{"formula": "cubic VSn", "sg": "P2₁3, cubic", "xc": "PET-OMAD-S (machine-learned potential)", "average volume per atom [A^3/atom]": 17.3}
{"formula": "tetragonal Hf₂Ge", "sg": "I4/mcm, tetragonal", "case": "-1% uniaxial strain along [110]", "xc": "optB88-vdW", "mean density of states in a window of roughly ±0.2 eV centred on EF [states/eV per atom]": 0.367, "strain energy per atom [meV atom⁻¹]": 1.290, "uniaxial stress (tension positive) [GPa]": -2.070}
{"formula": "Al2CO", "sg": "P-4m2", "case": "+4.5% biaxial strain in the (001) plane, other dimensions held", "xc": "LMBJ", "calculated band gap Eg [eV]": 2.40}
{"formula": "tetragonal LaSb₂O₄Cl", "sg": "P4/mmm, tetragonal", "xc": "PBEsol", "B0 [GPa]": 79}
{"formula": "orthorhombic MgGeAs₂", "sg": "Pna2₁, orthorhombic", "xc": "HSE06", "average volume per atom [A^3/atom]": 24.8}
{"formula": "orthorhombic Hg₂Be₃S₂Te₃", "sg": "Imm2, orthorhombic", "xc": "r2SCAN", "average volume per atom [A^3/atom]": 23.6}
{"formula": "CsTl2I3", "sg": "P-3m1", "xc": "WC", "remark": "without LO-TO splitting", "highest phonon wavenumber at q = 0 (without LO–TO splitting) [cm^-1]": 82}
{"formula": "orthorhombic Y₂Au₂Sn", "sg": "Immm, orthorhombic", "case": "on the lattice of Y2Pt2Sn", "xc": "r2SCAN+rVV10", "mean density of states in a window of roughly ±0.2 eV centred on EF [states/eV per atom]": 0.646}